With r2SCAN+rVV10, we obtain for the etch step (*O)3SiF + H2O(g) + H2O(g) → (*O)2SiF(OH) + *OH + H2O(g) (H2O breaking the Si-O back bond, with a second H2O as the proton's relay) on a-SiO2 with 4.1 surface OH sites per nm² (central Si with r(Si–F) = 1.58 Å and r(Si–O) = 1.60, 1.61, 1.63 Å before reaction, scissile bond 1.61 Å, A_cell = 1.45 nm²) (remark: one patch of a glass that a learned potential made; one site of one small amorphous model; other bonds change too; the reference surface relaxed to a lower form; the surface is metastable, as it has a lower form) a highest occupied orbital energy ε_HOMO of the slab relative to E_vac (post-step, any volatile product removed) of -8.05 eV, a vacuum-referenced energy of the slab's lowest unoccupied state after reaction and desorption of any volatile product of -1.68 eV and a dipole moment change Δμz per cell (z pointing out of the surface, after minus before the step, any volatile product removed) of 0.28 e Å. Calculations on the reaction InCl3(g) → InCl2* + Cl* (dissociative adsorption) at the two atoms of one dimer (bare Si and bare Si) on otherwise hydrogen-terminated Si(001)-2×1 surface (computational cell spanning 2.36 nm^2) with r2SCAN+rVV10 (remark: its k-points omit Γ, so the gap may be too wide) yield a vacuum-aligned highest occupied eigenvalue of the initial slab of -5.15 eV and a lowest unoccupied energy level of the starting slab with respect to vacuum of -3.98 eV.